Calculated properties

- Mn$_{3}$Co$_{2}$IrSi$_{6}$ (C2/m, #12): optB88-vdW (remark: doubtful: it includes the strain energy of another functional's geometry) energy of mixing from MnCoSi2 and MnIrSi2 in the P4/mmm structure 7.968 meV/atom